Q: What does RPBE ΔSCF on r2SCAN+rVV10 geometries give for a Cl atom (in Cl4Ta; bonded to Ta, and to Al of the surface; one of 2 alike) of the adsorbed product of the step TaCl5 → TaCl4* + Cl* on bare (111)-oriented aluminum surface (surface coverage 0.91 nm⁻²) (remark: not checked against measurements; the product may have lower forms)?
A: The ΔEB(Cl 2p3/2) + Φ(adsorbate-free surface), relative to the average over 5 Cl bonded to Ta in gaseous TaCl5 is -2.78 eV.

Task: estimate the ωB97M-V/SMD//B3LYP-D4 with no outer waters result for [Ge(C2H5NO2)(OH)(H2O)]⁺ dissolved in water (trigonal pyramidal, singlet, ligand bound by 1 carboxyl O, protonated at amine N; ligand, in any protonation state: glycinate).
Answer: IAO partial charge of Ge 0.94 e, net IAO partial charge on the bound glycinate 0.42 e, IAO partial charge of the OH ligand -0.49 e, q_IAO(H2O ligand) 0.14 e and most positive IAO partial charge among the hydrogen atoms 0.430 e

Q: What does PBEsol + non-self-consistent spin-orbit coupling on rescaled r2SCAN geometries give for a free-standing 0.88 nm thick (100) film of TaN [Fm-3m] (4 atomic layers, 300 K, current along [001]) (remark: not checked against measurements)?
A: The G_ball/W (ΔEF = -0.2 eV) is 13.7 G₀/nm, the G_ball/W (ΔEF = -0.1 eV) is 13.7 G₀/nm, the G_ball/W (ΔEF = +0.1 eV) is 14.4 G₀/nm and the G_ball/W (ΔEF = +0.2 eV) is 14.5 G₀/nm.

Q: What does HISS give for the tin–selenium complex (Sn(Si)–Se(Si)) in c-Si (total magnetic moment 1 μB for q = +1 and 0 μB for q = 0) (remark: such values missed their lab check)?
A: The photoluminescence linewidth at 0 K for recombination of a conduction-band electron with the defect in charge state +1 is 0.06 eV and the full width at half maximum of the emission band at 0 K for hole capture at charge 0 is 0.06 eV.

Q: What does DFT (r2SCAN) give for aluminum diffusion via vacancies in RhAl [Pm-3m, cubic] (diffusion of the material's own atoms) (remark: not checked against measurements; activation energies built on it missed their lab check)?
A: The barrier to long-range 3D migration is 2.19 eV.

Q: What does HISS give for H_i near the amorphous-SiO2/β-Ga2O3(010) heterointerface (0.0 Å into the β-Ga2O3 from interface 2, bonded to 1 O at charge +1, bonded to 1 Ga at charge -1, Fermi level at the VBM of β-Ga2O3, against H2 molecules) (remark: one site in one model; not checked against measurements)?
A: The formation energy (q = +1) is -5.77 eV and the formation energy (q = -1) is 4.32 eV.

Task: estimate the DFT (r2SCAN) result for interstitial Li in zinc-blende GaAs [F-43m] (charge +1, Td symmetry, atom: the defect's Li, with 4 As and 6 Ga as neighbours).
Answer: on-site force constant along the stiffest axis (all other atoms fixed) 3.37 eV/Å², intermediate principal value of the onsite force-constant tensor Φii (all other atoms clamped) 3.33 eV/Å² and on-site force constant along the softest direction (all other atoms fixed) 3.28 eV/Å²

Q: What does DFT-PBEsol give for the band of the bend of OH bonded to Si (the higher in wavenumber of 2 such; one mode per cell) at the reacting site after the step Ge-O-H* + Hf(NMe2)4 → Ge-O-Hf(NMe2)3* + HNMe2 (earlier: GeCl4 binds at O-H and loses Cl as HCl, then H2O replaces the grafted group's Cl with OH, releasing HCl (three times)) on SiO2(101) (α-cristobalite, 4.9 single silanols/nm²) (cell covering 1.6 square nanometres) (remark: not checked against measurements; the product may have lower forms)?
A: The surface-normal component of the infrared intensity per cell is 160 km/mol.

Task: estimate the DFT (r2SCAN) result for an O atom (bonded to 2 In and 2 Zn; 3.70 Å from the defect) at an O vacancy (charge +2; the missing O was bonded to 2 In and 2 Zn; nearest metals In at 2.1 Å, Zn at 2.4 Å, In at 2.5 Å, Zn at 2.7 Å and Zn at 2.9 Å) in amorphous mixed oxide of indium, gallium and zinc in the atomic proportions 5:1:3 (remark: not checked against measurements; a learned potential made the glass; includes a lasting rearrangement of the glass; without the cell's charged background, about 0.2 eV higher per unit of positive charge; with the core hole its sign may differ).
Answer: O 1s BE shift (initial state only) vs. mean O BE of the defect-free film 0.34 eV and ΔEB(O 1s, initial state) with respect to the same site in the defect-free cell 0.21 eV

Task: estimate the DFT (r2SCAN) result for sodium on the cadmium site at the undissociated screw dislocation in CdTe [F-43m, cubic] (Burgers vector 1/2⟨110⟩, line along ⟨110⟩, core structure: shuffle set, in the middle of a six-membered ring, one defect per 18.5 Å of line) (remark: this method missed its lab check in Si).
Answer: Eb to the dislocation (q = -1, Eb > 0 attractive) 0.58 eV

Q: What does RPBE give for Sn_6 on Mo(110)-(2×1)-O (0.5 ML, threefold hollow sites) (not reacted with the substrate) (remark: the same calculation in r2SCAN+rVV10 missed its lab check; a larger cell may hold a lower, longer shape; rests on an intact structure that is metastable against reacting with the surface)?
A: The energy change on going from the flat-lying to the heaped or upright form is 0.22 eV.

Task: estimate the rev-vdW-DF2 result for inward diffusion of H at the TiN(100) surface (1.4 H atoms/nm², from the lowest-energy site within 2.15 Å below the surface to the lowest-energy site at a depth of 2.15–4.3 Å) (remark: not checked against measurements).
Answer: overall classical barrier height (ZPE excluded) 1.01 eV, ΔZPE‡ -0.02 eV and frequency factor at 300 °C 1e+13 s⁻¹

Q: What does LAK on r2SCAN geometries give for heavily doped GaP (F-43m) with 3.12% substitution of Ga by Si ([Si] = 7.7×10²⁰ cm⁻³) (periodic dopants in the neutral charge state, lattice vectors of the r2SCAN-relaxed undoped host, spin-orbit effects omitted) (remark: not checked against measurements)?
A: The VBM shift upon doping, with host-core alignment is -0.057 eV, the Bloch character retained by the valence band edge is 98 %, the projection of the VBM state onto Si is 0.3 %, the shift of the conduction band minimum on doping, referenced to the host atomic cores is -0.115 eV, the spectral weight retained by the conduction band edge is 88 % and the Si-projected weight of the conduction-band edge is 5.3 %.

Task: estimate the DFT (r2SCAN) result for an In atom (bonded to 6 O; 3.58 Å from the defect) at interstitial H (charge -1; as a hydroxyl; nearest metals In at 2.5 Å, In at 2.6 Å, In at 2.8 Å, In at 2.9 Å and In at 3.3 Å) in amorphous-phase In2O3 (remark: not checked against measurements; a learned potential made the glass; it may ionize in a larger cell; metals trap two of the electrons, and in HSE06 such forms are almost never as stable as charge +1; without the cell's charged background, about 0.2 eV higher per unit of positive charge; with the core hole its sign may differ).
Answer: In 1s BE shift (initial state only) vs. mean In BE of the defect-free film -0.35 eV and ΔEB(In 1s, initial state) with respect to the same site in the defect-free cell -0.02 eV

Task: estimate the r2SCAN with HSE06 band edges result for a rhenium atom occupying a boron lattice site (Re(B)) in zinc-blende BP [F-43m, cubic] (under the most favourable growth conditions for the dopant, Δμ_Re = -0.38 eV and Δμ_B = -0.49 eV relative to the elemental phases) (remark: not checked against measurements).
Answer: formation energy (charge +1, Fermi level at VBM) 3.90 eV, formation energy (charge 0, Fermi level at VBM) 4.04 eV, formation energy (charge -1, Fermi level at VBM) 6.17 eV, formation energy (charge -2, Fermi level at VBM) 8.56 eV and formation energy with the Fermi level at midgap 4.04 eV

Task: estimate the r2SCAN-D4/SMD//B3LYP-D4 result for the aqueous reaction C2H12O4Si4 (SMILES C[Si]1(C)O[SiH2]O[SiH2]O[SiH2]O1) + H2O → Si(OH)(CH3)2(OSiH2OSiH2OSiH2OH) (non-ionized species at 1 mol·L⁻¹ in pure water, solvent not modeled explicitly) (remark: checked against only a few measurements).
Answer: ΔrG(25 °C) 24.9 kJ mol⁻¹

Q: What does hybrid DFT (HSE06) give for substitutional carbon on the oxygen site with additional hydrogen in the vicinity of the amorphous Al2O3/bixbyite In2O3(001) interface (at a depth of 2.5 Å from interface 1 in bixbyite In2O3) (remark: one site in one model; the passivant doesn't stay bonded at the defect; its depth differs with its charge; this method missed its lab check)?
A: The Fermi contact coupling of 115In at the atom carrying the most spin, charge state +4 is 4807.8 MHz.

Task: estimate the PBE0-D3(BJ) on r2SCAN+rVV10 geometries result for one Ar atom in vitreous ZrSiO4 (at one cell's bottleneck, in a ring of 3 Zr, 4 Si and 7 O atoms, centred 1.46 Å from the nearest atom of the undisturbed glass, closest contact Ar to O 2.47 Å) (remark: not checked against measurements; a learned potential made the glass; bonds of the glass change).
Answer: energy barrier for permeation from the gas phase to the highest saddle point on the most favourable path through the glass 2.93 eV and percolation barrier for diffusion through the glass, measured from the deepest site 3.00 eV

Task: estimate the G0W0@ωB97X-D3(BJ)//ωB97X-D3(BJ) result for gaseous MnCp(CO)(CNMe) (name: carbonyl(cyclopentadienyl)(methyl isocyanide)manganese) (remark: not checked against measurements; a ground state's spin is unsure).
Answer: IE of occupied level 1, numbered from the top with degenerate levels merged 5.9 eV, IE of occupied level 2, numbered from the top with degenerate levels merged 6.2 eV, IE of occupied level 3, numbered from the top with degenerate levels merged 6.6 eV, IE of occupied level 4, numbered from the top with degenerate levels merged 7.3 eV, IE of occupied level 5, numbered from the top with degenerate levels merged 7.6 eV and IE of occupied level 6, numbered from the top with degenerate levels merged 8.7 eV

Task: estimate the RPBE result for a Ge-centred dangling bond with Si₂Ge back-bonds near the SiO2/Si0.75Ge0.25(001) interface with Si0.75Ge0.25 at its own relaxed lattice constant (1.4 Å into the Si0.75Ge0.25 from interface 1, total charge 0, reaction: Ge• + H2O → Ge-OH + H) (remark: one path at one site in one model; the released atom ends up bonded, not free; more than one step, with one saddle converged; the products have a lower arrangement; not checked against measurements).
Answer: energy of the transition state relative to the final state 0.61 eV

Task: estimate the binary-encounter-Bethe (BEB) theory on G0W0 levels//ωB97X-D3(BJ) result for gaseous SI (name: sulfur monoiodide) (remark: this method missed its lab check).
Answer: maximum total EI cross section 9.38 Å²

Q: What does harmonic transition-state theory on rev-vdW-DF2 give for the surface reaction Al(Me-amd)I2* ⟶ AlI2* + Me-amd* on an Al-terminated NiAl(100) slab (Me-amd: N,N'-dimethylacetamidinate) (remark: this method missed its lab check on barriers; the surface itself rearranges; only an estimate, as no saddle converged; further bonds break past the saddle)?
A: The log10 of the reaction probability per gas-surface collision at 300 °C is 0.0.

Task: estimate the rev-vdW-DF2//r2SCAN+rVV10 result for the etch step (*N)(*O)2Si(NH2) + HCl(g) → (*N)(*O)SiCl(NH2) + *OH (HCl breaking the Si-O back bond) on amorphous Si2N2O with 1.7 NH2, 3.4 OH and 3.4 NH per nm² (at the Si that starts bonded to O at 1.63, O at 1.64, N at 1.71 and N at 1.72 Å, whose 1.63 Å bond breaks, 1.18 nm² cell) (remark: r2SCAN+rVV10 missed its lab check on barriers; a higher saddle may lie on the way; its edge-sharing tetrahedra may be unusually reactive; one patch of a glass that a learned potential made; one site of one small amorphous model; the saddle covers only a later part of the step; the saddle covers only part of the step; the surface is metastable, as it has a lower form).
Answer: backward activation energy Ea,b 0.25 eV

Task: estimate the rev-vdW-DF2 result for an ordered monolayer of the carboxylic acid C13H26O2 (R-COOH → RCOO* + H*, R = dodecyl, H* on a surface anion) on bare (10-10) surface of GaN (Γ = 2.43 molecules nm⁻², 2/cell) (remark: this kind of calculation missed its lab check; such changes were mostly too negative).
Answer: work function shift relative to the uncoated surface, from the vacuum potential step in the absence of band bending -1.07 eV

Task: estimate the r2SCAN+rVV10 result for the reaction Ge-S + HCl → Ge-Cl + H-S of one molecule with one Ge-S bond in amorphous GeS2 (at one 2.27 Å bond picked as typical, with the attacked Ge bonded to 4 S, and the leaving S to 2 Ge at an angle of 82° to the bond, with the molecule beside it, before it reacts) (remark: a learned potential made the glass).
Answer: leaving-group distance d(Ge–S_lg) at the attacked Ge 2.26 Å, Ge···Cl separation of the attacked centre and the guest molecule's Cl 4.03 Å, distance between the attacking molecule's chlorine and the transferring hydrogen 1.32 Å and S(leaving)–H(transferred) distance 3.51 Å

Q: What does RPBE give for a near-interface O vacancy in interface model 3 of SiO2 on Si(001) (5.7 Å into the amorphous SiO2 from interface 1, total charge 0, reaction: Si-Si + a free H atom → Si• + H-Si, or a bridge of H) (remark: one path at one site in one model; the start is hardly a minimum; not checked against measurements)?
A: The initial-state energy relative to the neutral site and a free H atom is 0.12 eV.

Q: What does DD-PBE0 on HSE06 geometries give for the complex formed by a vanadium atom occupying a silicon lattice site and a carbon antisite on the silicon site in 4H-SiC (4H polytype, charge 0, spin 1/2, on the quasi-cubic site of Si and the quasi-cubic site of Si, about C1 symmetry, nucleus: Si with 4 C at 1.87 to 1.89 Å, 3.06 Å from the atom with the most spin)?
A: The local spin population from Voronoi analysis is 0.011 electrons.

Task: estimate the DFT-PBEsol result for Mn6 cluster on Ir(111) (most stable cluster geometry obtained, surface reaction not included) (remark: the same calculation in r2SCAN+rVV10 missed its lab check).
Answer: binding energy per atom relative to isolated adatoms (positive = bound) 0.16 eV, single-atom removal energy, referenced to an isolated adatom on the surface 0.28 eV, average binding energy per atom of the supported cluster, free-atom reference (positive = bound) 4.36 eV, dissociation energy into adsorbed 4-atom and 2-atom clusters 0.55 eV and dissociation energy into adsorbed 3-atom and 3-atom clusters 0.41 eV

Task: estimate the harmonic transition-state theory on rev-vdW-DF2 result for the reaction Ru(CH2CHCH2)2(cod)* + H* → Ru(CH2CHCH2)(cod)* + CH3CHCH2* on Ru(0001) precovered with 10.1 H per nm² (1.59 nm² cell, cod: 1,5-cyclooctadiene) (remark: this method missed its lab check on clean surfaces' barriers; the search may have missed a lower arrangement of the layer; only an estimate, as no saddle converged; may be too fast, as any rise to the separated fragments isn't counted).
Answer: log₁₀(k1/s⁻¹), forward step, per site with θ = 1 for each adsorbed reactant, T = 200 °C 1.4, log₁₀(k1/s⁻¹), forward step, per site with θ = 1 for each adsorbed reactant, T = 300 °C 3.6 and log₁₀(k1/s⁻¹), forward step, per site with θ = 1 for each adsorbed reactant, T = 400 °C 5.1

Task: estimate the r2SCAN+rVV10 result for zinc blende GaN co-doped with 12.5% Be and 12.5% Si on the cation sites (zero stress, one Ga36Be6Si6N48 special quasirandom structure (SQS)) (remark: not checked against measurements).
Answer: lattice constant a 4.385 Å

Task: estimate the optB86b-vdW on r2SCAN geometries result for gold impurity atoms dissolved in ZrB2 [P6/mmm, hexagonal] (chemical potentials bounded by the elemental phases or spontaneous vacancy formation, competing compounds not considered) (remark: not checked against measurements; may not be converged with the cell's size; this route is in doubt).
Answer: equilibrium activation energy for diffusion by the interstitial mechanism, relative to its most stable site (Zr-rich limit) 10.30 eV and equilibrium activation energy for diffusion by the interstitial mechanism, relative to its most stable site (B-rich limit) 10.20 eV

Task: estimate the rev-vdW-DF2 result for the reaction AlCl3* + CuCl* → AlCl4* + Cu* on Al/Cu-terminated η2-CuAl(001) (axes b < c < a) (remark: this method puts whole depositions too far uphill).
Answer: ΔrE for separately adsorbed species 0.51 eV